First-principles data

Within DFT (r2SCAN), an O atom (bonded to 1 Ga and 3 Zn; 2.88 Å from the defect) at an O vacancy holding one H (charge +1; as H on metal; the missing O was bonded to 1 In, 1 Ga and 2 Zn; nearest metals Ga at 2.0 Å, Zn at 2.2 Å, Zn at 2.4 Å, In at 3.0 Å and Ga at 3.1 Å) in amorphous InGaZnO4 (remark: not checked against measurements; a learned potential made the glass; without the cell's charged background, about 0.2 eV higher per unit of positive charge; with the core hole its sign may differ) is found to have an initial-state O 1s binding-energy shift (relative to its element's mean in the defect-free film) of 0.98 eV and an initial-state O 1s binding-energy shift (relative to the same atom without the defect) of 0.21 eV.
An O atom (bonded to 2 In, 1 Ga and 1 Zn; 2.85 Å from the defect) at interstitial H (charge -1; as a hydroxyl; nearest metals Zn at 2.4 Å, In at 2.6 Å, In at 2.6 Å, In at 3.0 Å and In at 3.0 Å) in amorphous indium gallium zinc oxide with an atomic ratio of In:Ga:Zn = 4:2:3 was studied in DFT (r2SCAN) (remark: not checked against measurements; a learned potential made the glass; it may ionize in a larger cell; metals trap two of the electrons, and in HSE06 such forms are almost never as stable as charge +1; includes a lasting rearrangement of the glass; without the cell's charged background, about 0.2 eV higher per unit of positive charge; with the core hole its sign may differ), where its initial-state O 1s binding-energy shift (relative to its element's mean in the defect-free film) equals -0.34 eV and its initial-state O 1s binding-energy shift (relative to the same atom without the defect) equals -0.26 eV.
An O atom (bonded to 1 In, 1 Ga and 1 Zn; 3.72 Å from the defect) at an O vacancy (charge +2; the missing O was bonded to 2 In and 2 Zn; nearest metals Zn at 1.8 Å, Zn at 2.1 Å, In at 2.3 Å, In at 2.7 Å and Ga at 3.3 Å) in amorphous In-Ga-Zn oxide (In:Ga:Zn = 2:1:1) was studied in DFT (r2SCAN) (remark: not checked against measurements; a learned potential made the glass; includes a lasting rearrangement of the glass; without the cell's charged background, about 0.2 eV higher per unit of positive charge; with the core hole its sign may differ), where its initial-state O 1s binding-energy shift (relative to its element's mean in the defect-free film) equals -0.27 eV and its initial-state O 1s binding-energy shift (relative to the same atom without the defect) equals -0.20 eV.
An O atom (bonded to 1 In and 3 Zn; 3.84 Å from the defect) at interstitial H (charge -1; as H on metal; nearest metals Zn at 1.7 Å, In at 1.8 Å, Zn at 2.6 Å, Ga at 3.2 Å and Zn at 3.2 Å) in amorphous In-Ga-Zn oxide (In:Ga:Zn = 1:1:4) was studied in DFT (r2SCAN) (remark: not checked against measurements; a learned potential made the glass; usually not the lowest form at this charge; without the cell's charged background, about 0.2 eV higher per unit of positive charge; with the core hole its sign may differ), where its initial-state O 1s binding-energy shift (relative to its element's mean in the defect-free film) equals -0.12 eV and its initial-state O 1s binding-energy shift (relative to the same atom without the defect) equals -0.46 eV.